Simulation summary

According to OFR2, MnFe₈Ni₃ (space group Pmmm) (external pressure of 5 GPa) has a total magnetic moment per atom of 2.21 μB/atom.
At the r2SCAN+rVV10 level, K₃MnCl₅ (space group I4/mcm) shows a total magnetic moment per atom of 0.56 μB/atom.
According to hybrid DFT (HSE06), TaCo₈ (space group I4/mmm) (ferromagnetic) has a total magnetic moment per atom of 1.43 μB/atom.
At the HLE16 level, SrV₃O₈ (space group P2₁/m) shows a total magnetic moment per atom of 0.08 μB/atom.